rev-vdW-DF2 predicts that the band of the antisymmetric N-C stretch of CH3 bonded to N (mixed with the rock of CH3 bonded to N; bend of OH bonded to Si; the lower in wavenumber of 2 such; one mode per cell) at the reacting site before the step O-Hf(C5H5)(NMe2)2* → O-HfH(C5H5)(NMe2)* + MeN=CH2 (earlier: HfCp(NMe2)3 binds at O-H and loses NMe2 as HNMe2) on (101) surface of α-cristobalite SiO₂ with 4.9 Q³ silanols/nm² (1.6 nm² supercell) has a mean bond length ⟨r⟩ of the stretching bonds of 1.467 angstrom.
rev-vdW-DF2 predicts that the band of the Si-Cl stretch of Cl bonded to Si (mixed with the motion of the slab's own bonds; one mode per cell) at the reacting site before the step Cl* + H* → HCl(g) (with both atoms from the first of two neighbouring top atoms that aren't dimerised (SiH-Cl and GeH-H); each site atom also has an outer H) on H/Si(001)-(2×1) (fully covered apart from the reacting sites) (2.4 nm² supercell) has a mean bond length ⟨r⟩ of the stretching bonds of 2.091 angstrom.